Zn9Cd3Tl8Te16 (space group P2); hybrid DFT (HSE06); theoretical E_gap: 1.18 eV
Al2Sr3Si3O12 (space group Ia-3d); hybrid DFT (HSE06); theoretical lowest direct bandgap: 6.40 eV; bandgap calculated with spin–orbit coupling (SOC): 6.40 eV
MAX-phase niobium gallium carbide, spin-orbit: if heavy; DFT (r2SCAN); ρph(300 K) along the best-conducting direction (r2SCAN, SOC-corrected where applicable): 18.55 μΩ·cm; maximum-to-minimum directional resistivity ratio from r2SCAN with any spin-orbit coupling correction: 2.77; phonon contribution to the resistivity at 77 K from Ziman's formula with the r2SCAN functional and any spin-orbit coupling (SOC) correction: 2.91 μΩ·cm; (1/ρ)(dρ/dT) of the phonon-limited resistivity at 300 K in r2SCAN with any SOC correction: 0.400 % per K; electron transport relaxation time τtr at 300 K (Drude model, r2SCAN, incl. any SOC correction): 9.9 fs; bare plasma frequency from the r2SCAN functional, after any correction for spin-orbit effects: 4.58 eV
AlCsTe2 (space group I-42d); r2SCAN+rVV10; formation energy per atom: -0.95 eV/atom